{"compound": "2D NbOI2 (monolayer, NbOI2 prototype)", "system": "at +2% strain along the metal-oxygen chain axis with the other axis held, relaxed from a polar start", "method": "GGA-PBEsol", "remark": "not checked against measurements", "lattice constant along the metal-oxygen chain axis [Å]": 3.937, "lattice constant along the halogen-bridged axis [Å]": 7.466, "vertical centre-to-centre distance between the highest and lowest atoms [Å]": 4.54, "metal dimerization (long minus short metal-metal distance across the halogen bridges) [Å]": 1.236, "2D in-plane polarisation [pC/m]": 151, "Z_eff per metal atom over its polar displacement [e]": 9.5}
{"compound": "an NbOI2-type monolayer of NbOCl2", "system": "at +2% strain along the halogen-bridged axis with the other axis held, relaxed from a polar start", "method": "GGA-PBEsol", "remark": "not checked against measurements", "lattice constant along the metal-oxygen chain axis [Å]": 3.868, "lattice constant along the halogen-bridged axis [Å]": 6.783, "vertical centre-to-centre distance between the highest and lowest atoms [Å]": 3.84, "metal dimerization (long minus short metal-metal distance across the halogen bridges) [Å]": 0.854, "2D in-plane polarisation [pC/m]": 141, "Z_eff per metal atom over its polar displacement [e]": 10.1}
{"compound": "two-dimensional NbOBr2 monolayer with the NbOI2-type lattice", "system": "at +2% biaxial strain, relaxed from a polar start", "method": "r²SCAN", "remark": "not checked against measurements", "lattice constant along the metal-oxygen chain axis [Å]": 3.963, "lattice constant along the halogen-bridged axis [Å]": 7.174, "vertical centre-to-centre distance between the highest and lowest atoms [Å]": 4.16, "metal dimerization (long minus short metal-metal distance across the halogen bridges) [Å]": 1.052, "2D in-plane polarisation [pC/m]": 193, "Z_eff per metal atom over its polar displacement [e]": 8.9}